First-principles data

PET-MAD-S 1.6 (machine-learned potential) gives the (11-20) surface of In4AlAs5 (R3m) (8.5 Å film) a surface energy of 0.59 J m⁻².

DFT-PBEsol predicts that the (0001) surface of hcp Ru (P63/mmc) (8.5 Å film) has a surface energy of 3.04 J m⁻².